When the (1 0 0) facet of Ti5ZnSb2 in I4/mcm, tetragonal (10.4 Å film) is calculated with DFT-LDA, the work function φ is 4.07 eV. When neutral yttrium on the barium site in Ba2YHfO6 in Fm-3m, cubic (40-atom cell) is calculated with r²SCAN+rVV10, the density of states within about 0.4 eV of the Fermi energy is 0.703 states/eV per atom. We ran DFT (r2SCAN) on Ba2LaRh in P4/nmm, tetragonal and found that its cell volume per atom is 43.3 Å³ per atom. When the (0 1 0) facet of sodium peroxide in Immm, orthorhombic (4.8 Å film) is calculated with r²SCAN+rVV10, the conduction band minimum below the vacuum level is 1.77 eV. When Cd3Sn3WO12 in R3, rhombohedral is calculated with DFT (r2SCAN), the cell length a is 9.480 angstrom and the cell length c is 8.972 angstrom. When the (1 1 0) facet of Sr3Zn2Sn4 in C2/m, monoclinic (8.7 Å film) is calculated with BEEF-vdW (remark: doubtful: it includes the strain energy of another functional's geometry), the specific surface energy is 0.56 J/m2. We ran r²SCAN+D3(BJ) on CuAl2-type AgIn2 and found that its density of states within about 0.4 eV of the Fermi energy is 0.370 states/eV per atom. When Mn4Co3Ni in I4/mmm is calculated with DFT (PBEsol), the lowest ω_opt(Γ) (< 0 if imaginary) is 197.2 cm⁻¹. We ran DFT (PBEsol) on Ta6MnAl6 in R-3m (remark: not the ground state) and found that its density of states within about 0.4 eV of the Fermi energy is 0.673 states/eV per atom, its DOS spin polarization near EF is -7.76 % and its largest atomic spin magnetic moment is 1.849 μ_B. We ran DFT-LDA on the (1 0 0) facet of Cd2SnSiP4 in I-4, tetragonal (5.8 Å film) (remark: doubtful: it includes the strain energy of another functional's geometry) and found that its specific surface energy is 0.84 J/m2. When the (0 1 0) facet of ZrTaC2 in C2/m, monoclinic (6.4 Å film) is calculated with DFT (PBEsol), the mean distance to the closest neighbouring atom is 2.133 angstrom, the distance between the top and bottom atomic planes of the slab is 4.801 angstrom and the minimum interatomic distance is 2.045 angstrom. We ran HSE06+D3(BJ) on a neutral missing tellurium atom in ZrNbSe2Te2 in P2/m, monoclinic (24-atom cell, from the pure elements) (remark: doubtful: it includes the strain energy of another functional's geometry) and found that its formation energy is 2.60 eV. We ran hybrid DFT (HSE06) on neutral cobalt on the vanadium site in ZrVCo4 in F-43m, cubic (24-atom cell) (remark: doubtful: the cells may be in different spin or electronic states, so their differences needn't come from the stated change) and found that its density of states within about 0.4 eV of the Fermi energy is 0.427 states/eV per atom, its DOS spin polarization near EF is 31.12 %, its total spin magnetic moment of the cell is 34.46 μ_B and its largest atomic spin magnetic moment is 2.061 μ_B. When Ga substituting for Ti in Ti3Se4 in P63/m (16.7% Ga) is calculated with WC, the density of states within about 0.4 eV of the Fermi energy is 0.655 states/eV per atom. When a neutral missing platinum atom (site 3 of 4) in Pt2GeSi in Pmc21, orthorhombic (32-atom cell, from the pure elements) is calculated with r²SCAN+SOC (remark: doubtful: it includes the strain energy of another functional's geometry), the formation energy is 1.58 eV. We ran r²SCAN+rVV10+SOC on the (0 0 1) facet of YWN3 in Cmcm, orthorhombic (12.0 Å film) and found that its conduction band minimum below the vacuum level is 4.87 eV. When Er substituting for Bi in rhombohedral BiAlO3 in R3c (1 in 8) is calculated with PBEsol+U, the total spin magnetic moment of the cell is 3 μ_B and the largest atomic spin magnetic moment is 2.964 μ_B. We ran HSE06+D3(BJ) on BiIn3Te6 in P21/m, monoclinic and found that its theoretical E_gap is 0.25 eV. We ran DFT (r2SCAN) on magnesium-site tin in MgYPd2 in P4/mmm, tetragonal (1 in 8) and found that its density of states within about 0.4 eV of the Fermi energy is 0.404 states/eV per atom. We ran r²SCAN+D3(BJ) on the (1 1 0) facet of InGaAlP3 in Cmc21, orthorhombic (3.9 Å film) and found that its E_vac − E_VBM is 5.93 eV. When FeCoNi3 in I4mm is calculated with HISS, the magnetic moment is 1.48 μ_B/atom. We ran DFT (PBEsol) on silver-site nickel in α′-Ag3In in Pm-3m, cubic (1 in 24) (remark: doubtful) and found that its density of states within about 0.4 eV of the Fermi energy is 0.342 states/eV per atom. When neutral hafnium on the iron site in HfFe4Ge2 in P42/mnm, tetragonal (28-atom cell, from the pure elements) is calculated with r²SCAN+rVV10 (remark: doubtful: it includes the strain energy of another functional's geometry), the formation energy is 0.14 eV. We ran MS-B86bl on the (11-20) facet of SrAuAs in P-6m2, hexagonal (8.8 Å film) and found that its E_vac − E_VBM is 3.21 eV. When the (0 1 0) facet of RuRh2Pt6 in C2/m, monoclinic (7.7 Å film) is calculated with MACE-MPA-0 (machine-learned potential), the specific surface energy is 2.15 J/m2. When Mo substituting for Ru in Ru2ZnO6 in P42/mnm (1 in 8) is calculated with hybrid DFT (HSE06) (remark: doubtful: the average over energy may be far from the value at the Fermi level itself, and can even change the other way), the density of states within about 0.4 eV of the Fermi energy is 0.334 states/eV per atom. When Sc3ZnAl3Ge2 in P31m, trigonal is calculated with r²SCAN+SOC, the density of states within about 0.4 eV of the Fermi energy is 0.429 states/eV per atom. When AlGaBi2S4 in C2/m, monoclinic is calculated with OFR2, the density of states within about 0.4 eV of the Fermi energy is 0.113 states/eV per atom. When ZrTaPtGe2 in Cm is calculated with DFT (r2SCAN), the incompressibility is 177 GPa. When selenium-site bismuth in CdZn2SSe2 in I-4m2, tetragonal (1 in 10) is calculated with hybrid DFT (HSE06) (remark: doubtful: it includes the strain energy of another functional's geometry), the substitution energy E_sub is 3.04 eV. When the (001) surface of LiCaAs in Pnma (3.9 Å film) is calculated with HISS, the theoretical minimum vertical band gap is 1.562 eV. When black P in Cmce is calculated with HSEsol, the theoretical maximum gap around the Fermi energy is 0.320 eV and the theoretical E_gap (HOMO-LUMO) is 0.320 eV. In experiments on it, the band gap is 0.3 eV (A17).